DFT results

- t-phase ZrO$_2$ (P42/nmc) with 18.8% Yb (cation-site basis) and 4.69% compensating O vacancies (O-site basis), stress-free, Zr$_{26}$Yb$_6$O$_{61}$ SQS supercell, one configuration: r2SCAN+rVV10 (remark: nearer to cubic than to tetragonal) mean Bader charge of Yb 2.23 e, mean Bader charge of Zr 2.69 e, mean Bader charge of O -1.37 e
- P21/c ZrO$_2$ with 12.5% of the cations replaced by Yb, charge-balanced by O vacancies at 3.12% site concentration, stress-free, Zr$_{28}$Yb$_4$O$_{62}$ SQS supercell, one configuration: r2SCAN+rVV10 mean Bader charge of Yb 2.20 e, mean Bader charge of Zr 2.67 e, mean Bader charge of O -1.35 e